{"compound": "Ge3Si", "space_group": "R-3m, no. 166", "system": "biaxially strained by +1% in the (0001) plane ({111} in cubic notation)", "method": "PBE", "cell parameter a [Å]": 4.057, "lattice parameter c [Å]": 39.13}
{"compound": "MgTe", "space_group": "P6422", "system": "neutral Mg vacancy, 24-atom cell", "method": "LDA", "remark": "doubtful", "net spin magnetic moment per cell [μB]": 0.007}